Calculated properties

An O atom (bonded to 1 In and 3 Zn; 3.47 Å from the defect) at an O vacancy (charge 0; the missing O was bonded to 3 Zn; nearest metals Zn at 1.6 Å, Zn at 1.7 Å, Zn at 2.1 Å, Zn at 3.0 Å and Zn at 3.0 Å) in a-In–Ga–Zn–O with cation ratio In:Ga:Zn = 1:1:4 was studied in r2SCAN (remark: such values missed their lab check; a learned potential made the glass), where its C_Q (e²qQ/h) of ¹⁷O equals 2.29 MHz and its electric field gradient asymmetry parameter equals 0.75.
A surface O atom (bonded to 3 Ru, and to Ga of the adsorbate; 0.1 Å above the adsorbate-free surface's top heavy atom) beside intact adsorbed GaCl3 on Ru(0001), with a quarter layer of O in hcp hollows (2×2) (coverage 0.99 per nm²) was studied in r2SCAN on r2SCAN+rVV10 geometries (remark: at best metastable, as a reacted form is lower), where its ground-state QTAIM charge of O equals -1.08 e and its O Bader charge (core-hole state, incl. hole charge) equals -0.75 e.
Within r2SCAN+rVV10, CH4 on InP(100) (2×2) with P dimers each bearing a single H (coverage 0.72 per nm², intact) is found to have a net charge of the adsorbed species by Bader partitioning of -0.02 e and an adsorption-induced vacuum level shift of -0.07 eV.
Within r2SCAN+rVV10, nitrogen-doped 2H-MoS2 (P63/mmc) at a doping level of 7.7×10²⁰ atoms/cm³ (2.08% S-site substitution) (bulk layered crystal, periodic array of neutral dopants, at the undoped r2SCAN+rVV10 lattice, site symmetry 3m) (remark: not checked against measurements) is found to have an avg. NN bond length at the N atom of 2.008 Å, a distance of N from the ideal lattice position of 0.57 Å and an average nearest-neighbor distance of the replaced atom in the undoped crystal of 2.405 Å.
Within PBE0-D3(BJ)/SMD//B3LYP-D4, aqueous OH⁻ cleavage of the Si-Sb bond of the Si(OH)3-SbH2 cluster, a model of antimony-doped silicon (3 further explicit waters, etchant at 1 mol/L, associative path) (remark: this method missed its lab check) is found to have a G_rel of the reactant complex (RC) at 25 °C, with the infinitely separated reactants set to zero of -16.2 kJ/mol, a first transition-state free energy referenced to the reactants at infinite separation (silicon–oxygen bond formation, 25 °C) of 41.6 kJ/mol, a Gibbs free energy of the first intermediate (adduct) relative to the separated reactants at 25 °C of 7.5 kJ/mol, a relative Gibbs energy ΔG of INT2 (bond cleaved, incoming group bound to the central atom, 25 °C, separated reactants as zero) of -62.6 kJ/mol, a Gibbs free energy of TS3 (H transfer) relative to the separated reactants at 25 °C of -30.2 kJ/mol and a G_rel of the product complex (25 °C, reference: infinitely separated reactants) of -76.4 kJ/mol.
a Ga dangling bond (backed by three N) with added O near the interface of Al2O3 on Al0.25Ga0.75N(0001) (0.8 Å into the Al0.25Ga0.75N from interface 1, the Ga face, (0001), of Al0.25Ga0.75N against Al2O3) was studied in HISS (remark: one site in one model; a lower structure may be missing; the passivant also bonds to other atoms; the same calculation in HSE06 missed its lab check), where its thermodynamic charge transition level ε(+1/0) referenced to the Al0.25Ga0.75N valence band maximum equals 1.33 eV and its thermodynamic charge transition level ε(0/-1) referenced to the Al0.25Ga0.75N valence band maximum equals 1.43 eV.
B on C's site next to Si on C's site in C (Fd-3m) (charge 0, spin 1/2, about C3v symmetry, nucleus: Si with 3 C at 1.73 Å and 1 B at 1.83 Å, part of the defect, 1.83 Å from the atom with the most spin) was studied in r2SCAN on HSE06 geometries (remark: the isotropic part lacks core polarization), where its ²⁹Si Fermi contact term equals -141 MHz and its silicon-29 dipolar hyperfine coupling constant (A∥ − A_iso)/2 equals -44.3 MHz.
Within r2SCAN ΔSCF on r2SCAN+rVV10 geometries, a surface Ti atom (bonded to 5 N, and to Cl of the adsorbate; 0.1 Å below the adsorbate-free surface's top heavy atom; one of 2 alike) beside intact adsorbed SiMe2Cl2 on clean TiN(100) slab (coverage 0.86 per nm²) (remark: its lab check passed, but had no case like this; partly dissociated, with a bond stretched by over 18%; its calibration, in a metal, may not carry over; at best metastable, as a reacted form is lower) is found to have a Ti 2p3/2 BE (vs. EF, one-point calibration to experiment) of 454.81 eV.
Within RPBE, the C54 TiSi2(001)/N-terminated TiN(111) coincidence interface containing interstitial F (one solute atom per 1.38 nm², matched at 7:19 surface cells, rotated by 4.2°, TiN strained by -3.1% and -3.6%, with a the shortest axis and c the longest) (remark: the same calculation in r2SCAN missed its lab check; an idealized interface, with no sites tried inside the TiN; on the faces it's nearly two separate defects; the fracture surfaces are metastable; may depend strongly on the coverage; the host has moments that may be an artifact; the conductor would break within itself first) is found to have a change in Griffith work of interfacial separation per solute atom (Rice-Wang, negative if embrittling), solute on the TiSi2 fracture surface of -2.85 eV.
Within optB88-vdW on rev-vdW-DF2 geometries, an ordered monolayer of the thiol C7H8S (R-SH → RS* + H*, R = benzyl, H* on a surface anion) on unmodified GaN (10-10) surface (2.43 molecules per nm², 2 per cell) (remark: not checked against measurements) is found to have an energy change per molecule on reaction of the gas with the uncoated surface (negative if energy is released) of -3.36 eV.
Within r2SCAN+rVV10 on r2SCAN geometries, the recoil ejection of H from the surface of non-crystalline HfO2 carrying OH at 6.7 nm⁻² (kick along the outward normal to the H atom, which has 1 H-O bond to the surface and is outermost, 1.19 nm² cell at 0 K) (remark: not checked against measurements; a learned potential made the glass) is found to have an energy cost of removing a neutral hydrogen atom with all atomic positions fixed of 5.14 eV.
Within HSE06 on r2SCAN geometries, AlAs (F-43m) with O on 3.12% of the As sites (6.8×10²⁰ cm⁻³) (periodic array of neutral dopants, at the undoped r2SCAN lattice, site symmetry 3m, no spin-orbit coupling) (remark: not checked against measurements) is found to have a computed mean energy of the minority-spin in-gap impurity band above the valence band maximum of 2.09 eV, a computed lower edge of the minority-spin impurity band in the gap relative to the VBM of 1.63 eV, a computed top of the minority-spin in-gap impurity band relative to the VBM of 2.17 eV, an in-gap impurity band (IB) occupancy for minority spin of 0.0 %, a dopant (O) contribution to the spin-minority defect band in the gap of 10 % and a combined contribution of the sites adjacent to the O dopant to the spin-minority defect band in the gap of 31 %.